First-principles data

TaCrN2 in P3m1 was studied in PET-OMat-S (machine-learned potential), where its lowest optical phonon at the zone centre (negative if imaginary) equals 114.4 cm⁻¹.
V$_2$InC in P6$_3$/mmc (uniaxially strained by +3% along [1$\bar{1}$00]) was studied in PBEsol, where its volume equals 13 Å³/atom.
Within PBE, K4CdP2 in R-3m (on the lattice of K4ZnP2) is found to have a mean distance to the nearest neighbour of 2.882 Å and a mean distance from the Cd site to its 2 nearest neighbours of 2.394 Å.
Within LDA, Na$_5$NiSC$_2$ in P4/mmm (fixed Na$_5$NiSO$_2$ cell) is found to have a largest spin moment on one atom of 0.480 μB.
Within PBEsol, PbCd5S3Se3 in Cm (+2.25% shear strain between [100] and [010]) is found to have a mean distance to the nearest neighbour of 2.570 Å, a shortest distance from Pb to its first shell of neighbours of 2.724 Å and a longest distance from Pb to its first shell of neighbours of 2.919 Å.
Within r2SCAN, Sr$_2$RuNbO$_6$ in I4/m (+1.6% biaxial strain in (001), no Poisson relaxation) is found to have a magnetic moment of 0.1 μB/atom.
rocksalt MgS (uniaxially strained by -1% along [001]) was studied in RPBE, where its calculated band gap equals 2.8 eV.
Hf$_2$ZrNbO$_8$ in Pmm2 (-1% isotropic strain within the (001) plane) was studied in PBE, where its energy relative to the unstrained cell equals 4.196 meV/atom and its mean in-plane stress, positive in tension equals -5.789 GPa.
Within r2SCAN, WTaIrPt in Pmm2 is found to have a longest distance from Ta to its first shell of neighbours of 2.863 Å.
Within PBE, W$_5$MoN$_6$ in P$\bar{6}$m2 (+1.5% biaxial strain in (0001), no Poisson relaxation) is found to have a density of states within about 0.4 eV of the Fermi level of 0.567 states/eV per atom, an energy relative to the unstrained cell of 11.13 meV/atom and a mean in-plane stress, positive in tension of 11.39 GPa.
Y2MnSe4 in P3m1 (at 1.5 GPa) was studied in PBEsol, where its magnetic moment equals 0.7 μB/atom.
Within PBE, tetragonal Pt$_2$Si (uniaxially strained by +0.5% along [001]) is found to have a lowest optical phonon at the zone centre (negative if imaginary) of 126.0 cm⁻¹.